First-principles data

Au (Fm-3m)
functional: r2SCAN
top of the filled d band: -2.28 eV